unimolecular rate theory on CCSD(T)//PBE0-D3(BJ) predicts that gaseous CH3CH(CH3)NHCCH (10 Pa in 100 Pa of N2) (remark: the same calculation in ωB97M-V missed its lab check on main-group rates; faster routes may be missing) has a log10 of the upper limit to the total single-step unimolecular decomposition rate in s⁻¹ at 100 °C of -20.6, a log10 of the upper limit to the total single-step unimolecular decomposition rate in s⁻¹ at 200 °C of -12.0, a log10 of the upper limit to the total single-step unimolecular decomposition rate in s⁻¹ at 300 °C of -6.5, a log10 of the upper limit to the total single-step unimolecular decomposition rate in s⁻¹ at 400 °C of -2.6 and a temperature for an upper-limit total one-step unimolecular decomposition rate of 0.01 s⁻¹ of 420 °C.

unimolecular rate theory on CCSD(T)//PBE0-D3(BJ) gives gaseous O3 (10 Pa in 100 Pa of N2) (remark: the same calculation in ωB97M-V missed its lab check on main-group rates; the program warned about an electronic state) a log10 of the upper limit to the total single-step unimolecular decomposition rate in s⁻¹ at 100 °C of -4.9, a log10 of the upper limit to the total single-step unimolecular decomposition rate in s⁻¹ at 200 °C of -2.1, a log10 of the upper limit to the total single-step unimolecular decomposition rate in s⁻¹ at 300 °C of -0.3, a log10 of the upper limit to the total single-step unimolecular decomposition rate in s⁻¹ at 400 °C of 0.9 and a temperature for an upper-limit total one-step unimolecular decomposition rate of 0.01 s⁻¹ of 205 °C.